At the DFT-HSE06 level, SrLaAg2Ga2 (space group P-3m1) (remark: doubtful: it relaxed to a cell whose proportions differ from the given one's by over 8%) shows a volume of 25.4 Å³ per atom.